Computed values

Compound; Symmetry; System; Theory; Remark; Result
stannite copper cadmium germanium sulfide; -; -; PBEsol; -; "hole mass (harmonic mean over directions) 0.211 m_e; median energy of the optical transitions 3.811 eV"
Cd4ZnTe5; I-4; -; PBEsol; -; "hole mass (harmonic mean over directions) 0.147 m_e; shear modulus (Hill average) 15.73 GPa; Young's modulus (Hill average) 42.06 GPa; elastic constant C11 60.09 GPa; elastic constant C12 32.09 GPa"
orthorhombic Mg3NiO4; Cmmm; -; PBEsol; -; "hole mass (harmonic mean over directions) 3.448 m_e; shear modulus (Hill average) 116.8 GPa; Young's modulus (Hill average) 285.6 GPa; largest spin moment on one atom 1.556 μB; Poisson's ratio (Hill average) 0.222; longitudinal speed of sound in a polycrystal 8.614 km/s"
monoclinic Ca5MgTe6; C2/m; -; HSE06; -; hole mass (harmonic mean over directions) 0.331 m_e
monoclinic NiBi2F8; C2/m; -; HSE06; "not the ground state; doubtful"; hole mass (harmonic mean over directions) 5.129 m_e
Na2Pb2S3; C2/m; -; GAM; doubtful; hole mass (harmonic mean over directions) 0.549 m_e
CaB2C2; I4/mcm; -; AM05; -; hole mass (harmonic mean over directions) 0.496 m_e
tetragonal CsAgCdTe2; I-4m2; -; PBEsol; -; "hole mass (harmonic mean over directions) 0.354 m_e; shear modulus (Hill average) 6.76 GPa; Young's modulus (Hill average) 18.53 GPa; elastic constant C11 53.19 GPa; elastic constant C12 10.17 GPa"
rhombohedral Lu3InS6; R-3; -; r2SCAN; -; hole mass (harmonic mean over directions) 2.244 m_e
rhombohedral K5LiAs2; R-3m; -; WC; doubtful; hole mass (harmonic mean over directions) 2.032 m_e
hexagonal Na3LiB4C4; P-6m2; -; HSEsol; -; "hole mass (harmonic mean over directions) 0.325 m_e; shear modulus (Hill average) 116.5 GPa; Young's modulus (Hill average) 277.8 GPa; elastic constant C11 555.5 GPa; elastic constant C12 83.57 GPa; elastic constant C13 0.56 GPa"
orthorhombic Ga2Al3N5; Imm2; -; PBEsol+D3; doubtful; hole mass (harmonic mean over directions) 0.874 m_e
orthorhombic Sn2InSbSe5; Cmc21; -; rVV10; -; hole mass (harmonic mean over directions) 0.401 m_e
monoclinic Mg2Cd4S4TeSe; Cm; -; GLLB-SC; -; hole mass (harmonic mean over directions) 0.523 m_e
HgVO3; P-1; -; EV93; doubtful; hole mass (harmonic mean over directions) 0.997 m_e
monoclinic In3GaSe3S; Pm; sheet, layer count 2; r2SCAN+D4; -; hole mass (harmonic mean over directions) 5.319 m_e
monoclinic BaSrBi4O8; Cm; -; LDA; doubtful; hole mass (harmonic mean over directions) 2.304 m_e
cubic K2SCl6; Fm-3m; -; r2SCAN; -; hole mass (harmonic mean over directions) 1.905 m_e
orthorhombic Rb2ZrBr3Cl3; Fmm2; -; r2SCAN; doubtful; hole mass (harmonic mean over directions) 1.109 m_e
orthorhombic ScGa2AlN4; Ama2; -; PBEsol; -; "hole mass (harmonic mean over directions) 2.832 m_e; median energy of the optical transitions 6.356 eV"
Cu4ZnCdSi2S4Se4; P1; -; r2SCAN; -; "hole mass (harmonic mean over directions) 0.480 m_e; energy of mixing from Cu2ZnSiS2Se2 and Cu2CdSiS2Se2 in the C2 structure 5.513 meV/atom"
rhombohedral K2Rb2CdP2; R3m; -; PBEsol; -; "hole mass (harmonic mean over directions) 2.276 m_e; shear modulus (Hill average) 7.62 GPa; Young's modulus (Hill average) 19.83 GPa; highest zone-centre vibration of the computed cell 342.3 cm⁻¹; energy of mixing from Rb4CdP2 and K4CdP2 in the R-3m structure 5.493 meV/atom; Poisson's ratio (Hill average) 0.301"
trigonal RbKZn2P2; P-3m1; -; SCAN+rVV10; -; hole mass (harmonic mean over directions) 0.212 m_e
orthorhombic CaAg2SiSe4; I222; -; r2SCAN+D3(BJ); -; hole mass (harmonic mean over directions) 0.319 m_e
tetragonal Cu4La3SbO4S2Se2; I4mm; -; r2SCAN; -; "hole mass (harmonic mean over directions) 1.207 m_e; energy of mixing from Cu2Sb2O2SSe and Cu2La2O2SSe in the P4mm structure -29.89 meV/atom"
orthorhombic Pb4SnSe2Te3; Imm2; -; HISS; doubtful; hole mass (harmonic mean over directions) 0.107 m_e
Lu2CCl2; R-3m; -; r2SCAN; -; hole mass (harmonic mean over directions) 1.014 m_e
orthorhombic PbSnTe2; Amm2; sheet, layer count 3; LDA; -; hole mass (harmonic mean over directions) 0.110 m_e
monoclinic CdAl4As2P2S; Pm; -; MS0; -; "hole mass (harmonic mean over directions) 0.405 m_e; median energy of the optical transitions 5.441 eV"
Sr4AsPClBr; P2/m; -; r2SCAN; doubtful; hole mass (harmonic mean over directions) 0.830 m_e
AgBiF4; I41md; -; r2SCAN; doubtful; hole mass (harmonic mean over directions) 4.026 m_e
CaAg2SnS4; I-42m; -; r2SCAN; doubtful; hole mass (harmonic mean over directions) 0.614 m_e